DFT results

Compound & Space group & System & Method & Remark & Energy difference ΔE with respect to the C2/m phase [meV per atom] \\
\hline
HZO & Cmmm, no. 65 & - & PBE & doubtful: it includes the strain energy of another functional's geometry & -40.88 \\
AlTaO4 & I41md & - & CHGNet 0.3.0 (machine-learned potential) & - & 31.11 \\
ZrTiN2 & R-3m, no. 166 & - & revTPSS & doubtful: it includes the strain energy of another functional's geometry & -9.74 \\
BaBiO3 & Pm-3m & - & WC & doubtful: it includes the strain energy of another functional's geometry & 31.17 \\
Mn2P2O7 & P21/c & - & r²SCAN & not the ground state; doubtful: it includes the strain energy of another functional's geometry & -0.43 \\
CaIrO3-type Ga2O3 & Cmcm & - & PBE & - & 249.5 \\
MgZnO2 & P3m1, no. 156 & - & r²SCAN & doubtful: it includes the strain energy of another functional's geometry & 6.17 \\
rutile titanium dioxide & P42/mnm, no. 136 & - & LDA+U & - & -53.25 \\
trigonal selenium & P3221, no. 154 & - & LDA & - & -78.49 \\
rutile-type zirconia & - & - & rigid-ion Morse (force field) & - & -216.8 \\
theta-Al2Cu & I4/mcm, no. 140 & - & PET-MAD-S 1.6 (machine-learned potential) & - & -85.81 \\
perovskite cadmium metastannate & - & - & PBE & doubtful: it includes the strain energy of another functional's geometry & -47.24 \\
eta2-AlCu & C2/m, no. 12 & started as P-1 & MACE-MPA-0 (machine-learned potential) & - & 0.00 \\
TaAl & P4/mmm, no. 123 & - & PBE & doubtful: it includes the strain energy of another functional's geometry & -106.5 \\
indium monotelluride & P-6m2, no. 187 & - & PBE & doubtful: it includes the strain energy of another functional's geometry & -48.90 \\
akimotoite (magnesium metasilicate) & R-3, no. 148 & - & rigid-ion Morse (force field) & - & -100.9 \\